PET-OMAD-S (machine-learned potential) predicts that ZrAg2Ga in I4/mmm has a volume of 17.7 Å³/atom.
rVV10 gives the Co-Ni-Ga compound CoNi2Ga in P4/mmm a magnetic moment of 0.48 μB/atom.
DFT-r2SCAN predicts that the Ti-Ir-Bi compound TiIrBi in F-43m has a formation energy of -0.58 eV/atom.
DD-RSH-CAM+SOC gives the silver gallium tin oxide AgGaSnO4 in I-4 a computed smallest direct gap of 4.108 eV.